Calculated properties

TaWS2Se2 in R3m, As substituting for S (next to 3 W), 5.56% As
functional: rVV10
remark: doubtful: the cells may differ in a second way, such as a distortion that only some of them made, so their differences needn't come from the stated change
electronic DOS in a window of about ±0.4 eV centered on the Fermi energy: 0.434 states/eV per atom

(100)-oriented Pd2Si2Tm surface in I4/mmm, No. 139, 6.1 Å thick
functional: DFT (PBEsol)
mean NN distance: 2.512 Å
slab thickness between the outermost nuclei: 4.308 Å
separation of the closest pair of atoms: 2.339 Å

CoRh in P3m1, No. 156
functional: DFT (LDA)
remark: doubtful: it includes the strain energy of another functional's geometry
formation energy from the elements: 0.11 eV/atom

AlAs4In3 in I-42m, No. 121, neutral In monovacancy (V_In) (site 1 of 2), 40-atom supercell, referenced to the pure elements
functional: DFT (r2SCAN)
remark: doubtful
formation energy: 4.13 eV

La2Si2O7 in C2/m
functional: DFT (r2SCAN)
formation energy from the elements: -3.43 eV/atom

Al5RhZr in P4/mmm, No. 123, neutral Rh-on-Zr antisite (Rh_Zr), 28-atom supercell, referenced to the pure elements
functional: OFR2
remark: doubtful: it includes the strain energy of another functional's geometry
formation energy: 1.19 eV

Ge4Ni7Pd in Pm, No. 6, Ir-on-Ni substitution (Ir_Ni) (site 2 of 7), 1 out of 14
functional: SOGGA
electronic DOS in a window of about ±0.4 eV centered on the Fermi energy: 0.457 states/eV per atom

(010)-oriented HgSe2Zn surface in Cm, No. 8, 6.2 Å thick
functional: HISS
theoretical bandgap: 2.33 eV

Fe4P2O11 in P-1
functional: DFT (r2SCAN)
remark: not the ground state
formation energy from the elements: -1.96 eV/atom

Ti4CuGaN2 in P-6m2, Mn substituting for Cu, 1 in 4
functional: SevenNet-0 (machine-learned potential)
energy of substitution: 0.35 eV

Mo2Pt2Ta3Ti in I4mm, No. 107
functional: HSEsol
V/N: 16.0 Å³/atom

(101)-oriented SiTaTi surface in P4/nmm, No. 129, 9.6 Å thick
functional: r²SCAN+SOC
WF: 3.35 eV